Computed values

compound & symmetry & system & theory & remark & result \\
\hline
AlAs & F-43m & beryllium on the aluminum sublattice at the As-core 30° Shockley partial dislocation, Burgers vector 1/6⟨112⟩, line along ⟨110⟩, glide plane (111), core structure: glide set, with its core atoms paired along the line, one defect per 16.1 Å of line & HSE06 on r2SCAN geometries & the same calculation in r2SCAN missed its lab check in Si; includes the potential of a charged line, which depends on the cell & binding energy to the dislocation (positive if they attract, charge -1) 0.31 eV \\
SiC & P63mc & interstitial Ni at the threading edge (a-type) dislocation, 4H polytype, Burgers vector 1/3⟨11-20⟩, line along [0001], glide plane (1-100), lowest core structure found, one defect per 10.1 Å of line & dielectric-dependent r2SCAN hybrid on r2SCAN geometries & the same calculation in r2SCAN missed its lab check in Si; the clean core has a lower form, which was corrected for; may not be converged with the cell's size; a better reconstructed core would probably bind less & binding energy to the dislocation (positive if they attract, charge 0) 6.57 eV \\
InP & F-43m & In on P's site at the In core of the 30° Shockley partial, Burgers vector 1/6⟨112⟩, line along ⟨110⟩, glide plane (111), core structure: glide set, with its core atoms paired along the line, one defect per 16.7 Å of line & HSE06 on r2SCAN geometries & the same calculation in r2SCAN missed its lab check in Si & binding energy to the dislocation (positive if they attract, charge 0) 1.29 eV \\
GaAs & F-43m & Ti on Ga's site at the Ga core of the 30° Shockley partial, Burgers vector 1/6⟨112⟩, line along ⟨110⟩, glide plane (111), core structure: glide set, with its core atoms paired along the line, one defect per 16.0 Å of line & r²SCAN & this method missed its lab check in Si & binding energy to the dislocation (positive if they attract, Fermi level 0.18 eV above the valence band) 0.55 eV; binding energy to the dislocation (positive if they attract, Fermi level 0.88 eV above the valence band) 0.41 eV \\